First-principles data

CrLi₂O₇P₂ [P2₁] was studied in r²SCAN+U shifted to the HSE06 gap, where its long-wavelength refractive index equals 1.56, its electronic dielectric constant equals 2.42, its refractive index n (λ = 589 nm) equals 1.57, its long-wavelength birefringence equals 0.016, its birefringence at 589 nm equals 0.017 and its Abbe number equals 72.
Within r²SCAN, SrPd₂S₃ (strontium palladium sulfide) [P4₁2₁2] is found to have a dNN(Pd–S) of 2.27 Å and a dNN(Sr–S) of 3.03 Å.
Within r²SCAN, Zr₂Ni₃CuIn₂ intermetallic [P3m1] is found to have a modulus of rigidity of 57.5 GPa, a modulus of elasticity of 152 GPa, a Poisson coefficient of 0.32, a mass per unit volume of 8.40 g/cm^3, a modulus of hydrostatic compression of 143 GPa and a universal anisotropy factor AU of 0.09.
WRuPt₄ intermetallic [C2/m] was studied in r²SCAN, where its volume per atom equals 14.9 A^3/atom.
La₂Pt₅Zn₃ intermetallic [Ibam] was studied in r²SCAN, where its unscreened plasma energy of the conduction electrons equals 2.90 eV, its minimum principal-axis bare plasma energy ħω_p,min equals 2.29 eV, its energy of the lowest-lying plasmon equals 11.84 eV, its solar energy absorption of an opaque layer equals 41 %, its visible transmittance T_vis at a film thickness of 10 nm equals 22 % and its spectral width of the hyperbolic regime equals 0.00 eV.
Cs₃GaP₂ (cesium gallium phosphide) [P2₁/c] was studied in r²SCAN+rVV10, where its calculated Eg equals 1.38 eV.
AcPuO₅ (actinium plutonium oxide) [Immm] was studied in r²SCAN+U, where its maximum spin moment within an atomic sphere equals 1.12 Bohr magnetons.
AgAu₂GeTe₄ [I4̄2m] was studied in r²SCAN+rVV10, where its reflectivity (450 nm) equals 32 %, its reflectivity (550 nm) equals 27 %, its reflectivity (633 nm) equals 25 % and its reflectivity (650 nm) equals 26 %.